First-principles data

r2SCAN+rVV10 predicts that cubic elpasolite CLLB has a formation energy of -2.11 eV/atom.
r2SCAN gives iron aluminate (FeAl2O4) [Fd-3m, no. 227] a calculated direct band gap of 0.78 eV.